- Pd13S4 (P-42m): r2SCAN meta-GGA mass per unit volume 8.55 g/cc, energy relative to competing phases 94 meV per atom, cohesive energy 3.98 eV atom⁻¹, Fermi-level density of states 0.81 per eV per atom
- GaYCaSe4 (Pnma): r2SCAN+rVV10 mass per unit volume 4.36 g/cc, energy relative to competing phases 6 meV per atom, cohesive energy 4.60 eV atom⁻¹
- ZrGaF7 (P21): r2SCAN meta-GGA mass per unit volume 4.42 g/cc, energy relative to competing phases 12 meV per atom, cohesive energy 5.16 eV atom⁻¹
- Co3LaKGe3 (P4/nmm): DFT (PBEsol) mass per unit volume 5.84 g/cc, energy relative to competing phases 45 meV per atom, Fermi-level density of states 0.73 per eV per atom
- Pt4Sn5 (P63/mmc): r2SCAN meta-GGA mass per unit volume 12.04 g/cc, energy relative to competing phases 16 meV per atom, cohesive energy 4.87 eV atom⁻¹, Fermi-level density of states 0.31 per eV per atom
- chalcopyrite GaCuS2 (I-42d): r2SCAN+rVV10 mass per unit volume 4.46 g/cc, energy relative to competing phases -67 meV per atom, cohesive energy 4.04 eV atom⁻¹ [lab value: density 4.369 g/cm³ (single crystal)]
- GeO2 (I4/m): DFT (PBEsol) mass per unit volume 5.04 g/cc, energy relative to competing phases 45 meV per atom [lab value: GeO2 (argutite, P42/mnm): density 6.28 g/cm³ (from X-ray cell)]
- Sr4GeTe2 (Cc): r2SCAN+rVV10 mass per unit volume 4.75 g/cc, energy relative to competing phases 41 meV per atom, cohesive energy 3.82 eV atom⁻¹